Simulation summary

At the rigid-ion Morse (force field) level, tetragonal Ti2Sn3O10 in #136 shows an atomic volume of 11.3 Å3/atom.